Computed values

zinc blende SiC, S-on-C substitution (S(C)), 1×10²⁰ cm⁻³ of defects in the +2 charge state, neglecting phonon-carrier scattering
functional: r2SCAN + T-matrix and Boltzmann transport
remark: this method missed its lab check on dopants that give free carriers; the defect's scattering is probably a little low
average inverse relaxation time for phonon-defect scattering at 2 THz: 0.061 ns⁻¹
average inverse relaxation time for phonon-defect scattering at 3 THz: 0.36 ns⁻¹
average inverse relaxation time for phonon-defect scattering at 4 THz: 1.5 ns⁻¹
average inverse relaxation time for phonon-defect scattering at 6 THz: 21 ns⁻¹
average inverse relaxation time for phonon-defect scattering at 8 THz: 140 ns⁻¹
average inverse relaxation time for phonon-defect scattering at 12 THz: 61 ns⁻¹

cubic BAs (F-43m), Cr on B's site, charge +1, 2 unpaired electrons, no free-carrier scattering, 1e20 defects/cm³
functional: r2SCAN + T-matrix and Boltzmann transport
remark: this method missed its lab check on dopants that give free carriers; leaves out scattering by the defect's spin or reorientation
average inverse relaxation time for phonon-defect scattering at 1.5 THz: 0.91 ns⁻¹
average inverse relaxation time for phonon-defect scattering at 2 THz: 4.1 ns⁻¹
average inverse relaxation time for phonon-defect scattering at 3 THz: 260 ns⁻¹
average inverse relaxation time for phonon-defect scattering at 4 THz: 100 ns⁻¹
average inverse relaxation time for phonon-defect scattering at 6 THz: 75 ns⁻¹
average inverse relaxation time for phonon-defect scattering at 8 THz: 53 ns⁻¹

zinc blende AlP (F-43m), In-on-Al substitution (In(Al)), defect conc. 1E20/cm³, charge 0
functional: HSE06 (partly with r2SCAN force constants) + T-matrix and Boltzmann transport
remark: the same calculation in r2SCAN missed its lab check
average inverse relaxation time for phonon-defect scattering at 1 THz: 0.51 ns⁻¹
average inverse relaxation time for phonon-defect scattering at 1.5 THz: 4.9 ns⁻¹
average inverse relaxation time for phonon-defect scattering at 2 THz: 58 ns⁻¹
average inverse relaxation time for phonon-defect scattering at 3 THz: 110 ns⁻¹
average inverse relaxation time for phonon-defect scattering at 4 THz: 67 ns⁻¹
average inverse relaxation time for phonon-defect scattering at 6 THz: 62 ns⁻¹

β-Ga2O3 (C2/m), Sn on Ga's site, octahedral Ga site, charge +1, no free-carrier scattering, 1e20 defects/cm³
functional: HSE06 (partly with r2SCAN force constants) + T-matrix and Boltzmann transport
remark: the same calculation in r2SCAN missed its lab check on dopants that give free carriers; the defect's scattering is probably a little low; the longest shear waves are probably too slow
average inverse relaxation time for phonon-defect scattering at 1 THz: 0.082 ns⁻¹

wurtzite GaN (P6₃mc), Al in an interstitial position (Alᵢ), 1×10²⁰ cm⁻³ of defects in the +3 charge state, neglecting phonon-carrier scattering
functional: HSE06 (partly with r2SCAN force constants) + T-matrix and Boltzmann transport
remark: the same calculation in r2SCAN missed its lab check on dopants that give free carriers; the defect's scattering is probably a little low
average inverse relaxation time for phonon-defect scattering at 1 THz: 0.30 ns⁻¹
average inverse relaxation time for phonon-defect scattering at 1.5 THz: 1.9 ns⁻¹
average inverse relaxation time for phonon-defect scattering at 2 THz: 8.4 ns⁻¹
average inverse relaxation time for phonon-defect scattering at 3 THz: 130 ns⁻¹
average inverse relaxation time for phonon-defect scattering at 4 THz: 140 ns⁻¹
average inverse relaxation time for phonon-defect scattering at 6 THz: 140 ns⁻¹

zinc-blende InAs (F-43m), Y on In's site, neutral, 1e20 defects/cm³
functional: PBEsol (partly with r2SCAN force constants) + T-matrix and Boltzmann transport
remark: the same calculation in r2SCAN missed its lab check; the host's gap nearly or wholly closes in this functional
average inverse relaxation time for phonon-defect scattering at 0.5 THz: 0.46 ns⁻¹
average inverse relaxation time for phonon-defect scattering at 1 THz: 27 ns⁻¹
average inverse relaxation time for phonon-defect scattering at 1.5 THz: 48 ns⁻¹
average inverse relaxation time for phonon-defect scattering at 2 THz: 24 ns⁻¹

zinc blende GaP (F-43m), C-on-Ga substitution (C(Ga)), charge state -1, off-center C, free-carrier scattering neglected, defect concentration 1×10²⁰ cm⁻³
functional: r2SCAN + T-matrix and Boltzmann transport
remark: this method missed its lab check on dopants that give free carriers; the defect's scattering is probably a little low
average inverse relaxation time for phonon-defect scattering at 0.5 THz: 0.021 ns⁻¹
average inverse relaxation time for phonon-defect scattering at 1 THz: 0.39 ns⁻¹
average inverse relaxation time for phonon-defect scattering at 1.5 THz: 2.8 ns⁻¹
average inverse relaxation time for phonon-defect scattering at 2 THz: 18 ns⁻¹
average inverse relaxation time for phonon-defect scattering at 3 THz: 59 ns⁻¹

MgO (Fm-3m), Zr on Mg's site, charge +2, no free-carrier scattering, 1e20 defects/cm³
functional: r2SCAN + T-matrix and Boltzmann transport
remark: this method missed its lab check on dopants that give free carriers; the defect's scattering is probably a little low
average inverse relaxation time for phonon-defect scattering at 2 THz: 0.65 ns⁻¹
average inverse relaxation time for phonon-defect scattering at 3 THz: 4.1 ns⁻¹
average inverse relaxation time for phonon-defect scattering at 4 THz: 27 ns⁻¹
average inverse relaxation time for phonon-defect scattering at 6 THz: 180 ns⁻¹
average inverse relaxation time for phonon-defect scattering at 8 THz: 100 ns⁻¹
average inverse relaxation time for phonon-defect scattering at 12 THz: 190 ns⁻¹

rutile SnO₂ (P4₂/mnm), Hf-on-Sn substitution (Hf(Sn)), defect conc. 1E20/cm³, charge 0
functional: r2SCAN + T-matrix and Boltzmann transport
remark: this method missed its lab check
average inverse relaxation time for phonon-defect scattering at 1.5 THz: 0.61 ns⁻¹
average inverse relaxation time for phonon-defect scattering at 2 THz: 5.4 ns⁻¹
average inverse relaxation time for phonon-defect scattering at 3 THz: 51 ns⁻¹
average inverse relaxation time for phonon-defect scattering at 4 THz: 35 ns⁻¹
average inverse relaxation time for phonon-defect scattering at 6 THz: 19 ns⁻¹
average inverse relaxation time for phonon-defect scattering at 8 THz: 33 ns⁻¹

2H-AlN, Mg in an interstitial position (Mgᵢ), 1×10²⁰ cm⁻³ of defects in the +2 charge state, neglecting phonon-carrier scattering
functional: HSE06 (partly with r2SCAN force constants) + T-matrix and Boltzmann transport
remark: the same calculation in r2SCAN missed its lab check on dopants that give free carriers; the defect's scattering is probably a little low
average inverse relaxation time for phonon-defect scattering at 2 THz: 0.32 ns⁻¹
average inverse relaxation time for phonon-defect scattering at 3 THz: 1.9 ns⁻¹
average inverse relaxation time for phonon-defect scattering at 4 THz: 6.9 ns⁻¹
average inverse relaxation time for phonon-defect scattering at 6 THz: 130 ns⁻¹
average inverse relaxation time for phonon-defect scattering at 8 THz: 140 ns⁻¹
average inverse relaxation time for phonon-defect scattering at 12 THz: 200 ns⁻¹

wurtzite ZnO, La-on-Zn substitution (La(Zn)), 1×10²⁰ cm⁻³ of defects in the +1 charge state, neglecting phonon-carrier scattering
functional: r2SCAN + T-matrix and Boltzmann transport
remark: this method missed its lab check on dopants that give free carriers; the defect's scattering is probably a little low; the longest shear waves are probably too slow
average inverse relaxation time for phonon-defect scattering at 0.5 THz: 0.25 ns⁻¹
average inverse relaxation time for phonon-defect scattering at 1 THz: 6.3 ns⁻¹

zinc blende InP (F-43m), Ta-on-In substitution (Ta(In)), 1×10²⁰ cm⁻³ of defects in the +2 charge state, neglecting phonon-carrier scattering
functional: PBEsol (partly with r2SCAN force constants) + T-matrix and Boltzmann transport
remark: the same calculation in r2SCAN missed its lab check on dopants that give free carriers; the defect's scattering is probably a little low; from a small supercell, whose images affect the defect strongly
average inverse relaxation time for phonon-defect scattering at 0.5 THz: 0.10 ns⁻¹
average inverse relaxation time for phonon-defect scattering at 1 THz: 3.4 ns⁻¹
average inverse relaxation time for phonon-defect scattering at 1.5 THz: 46 ns⁻¹
average inverse relaxation time for phonon-defect scattering at 2 THz: 65 ns⁻¹
average inverse relaxation time for phonon-defect scattering at 3 THz: 33 ns⁻¹